Task: estimate the HSE06+D3(BJ) result for interstitial hydrogen close to the interface of a-HfO₂ on 1L WSe₂ (depth 0.4 Å in 1L-WSe₂ (from interface 2), 1 O neighbours at q = +1, 2 Hf neighbours at q = -1) (remark: one site in one model; one charge is only metastable; its depth differs with its charge; this method missed its lab check).
Answer: thermodynamic charge transition level ε(+1/-1) relative to the valence band maximum of monolayer WSe₂ 1.82 eV, adiabatic (+1/-1) trap level below the monolayer WSe₂ conduction band -0.07 eV, ε(+1/-1) − E_VBM, a-HfO₂ 4.11 eV and E_CBM(a-HfO₂) − ε(+1/-1) 1.45 eV